{"formula": "hydroxylated α-Al₂O₃(0001) with 15.3 bridging OH per nm²", "case": "reaction O-GaEt2* + H2O → O-GaEt(OH)* + C2H6 (co-reactant's ligand exchange; following O-H* + GaEt3 → O-GaEt2* + C2H6; the grafted Ga is bonded to one O and one OH of the surface), lateral cell size 1.37 nm²", "xc": "r2SCAN+rVV10", "new Ga-O bond length in the product [Å]": 1.87}
{"formula": "(101) surface of α-cristobalite SiO₂ with 4.9 Q³ silanols per nm²", "case": "reaction O-Ga(NMe2)2* + H2O → O-Ga(NMe2)(OH)* + HNMe2 (co-reactant's ligand exchange; following O-H* + Ga(NMe2)3 → O-Ga(NMe2)2* + HNMe2; the grafted Ga is bonded to one O and one OH of the surface), lateral cell size 1.63 nm²", "xc": "r2SCAN+rVV10", "new Ga-O bond length in the product [Å]": 1.81, "new H-O bond length in the product [Å]": 0.98}